Calculations on the (10-11) surface of Co2Ag (P-3m1) (6.7 Å film) with PBEsol yield a work function of 4.9 eV.

With PBEsol, we obtain for a (11-20) film of Ca2LaAg2Ge2 (about 11 Å thick (on the ordered crystal's own axes)) a work function of 3.3 eV.

With r2SCAN+SOC, we obtain for the (10-10) surface of PdAu3Cu2In3 (P-62m) (13.2 Å film) a work function of 4.8 eV.

Calculations on the (010) surface of Ti13Ni2 (P-1) (12.8 Å film) with HSE06 yield a work function of 3.4 eV.

Calculations on FeAl5 (001) (Pmma, #51) (6.9 Å thick layer) with LDA yield a work function of 4.3 eV.

With r²SCAN, we obtain for Ti2Cu3Si (10-10) (P63/mmc, #194) (4.2 Å thick layer) (remark: doubtful) a work function of 4.1 eV.

Calculations on the (100) surface of Ca2Ni2GaC (Immm) (6.0 Å film) with r²SCAN yield a work function of 3.7 eV.

Calculations on CaIrInGa2Al (001) (Pmma, #51) (21.3 Å thick layer) with HSE06 yield a work function of 3.2 eV.

With LDA, we obtain for HfIr8 (100) (I4/mmm, #139) (8.2 Å thick layer) a work function of 4.7 eV.

With r²SCAN, we obtain for the (100) surface of WRh2Cu (I4/mmm) (9.6 Å film) a work function of 4.9 eV.

With optPBE-vdW, we obtain for the (10-10) surface of La3NiIn3Ge2 (P-62m) (12.9 Å film) a work function of 3.1 eV.

Calculations on a (110) film of NbRhAl2 (thickness: approx. 8 Å, indexing: ordered cell) with vdW-DF3-opt1 yield a work function of 4.5 eV.

With BEEF-vdW, we obtain for Fe4ZnGa (110) (C2/m, #12) (7.0 Å thick layer) a work function of 4.7 eV.

With WC, we obtain for Hf2Pt2GaBi (110) (I-42d, #122) (6.7 Å thick layer) a work function of 4.2 eV.

With r²SCAN, we obtain for the (101) surface of Nb4Sn3 (I4/mmm) (10.6 Å film) a work function of 3.7 eV.

Calculations on the (010) surface of SrAu3Sn3 (Pmmn) (11.2 Å film) with r²SCAN yield a work function of 4.0 eV.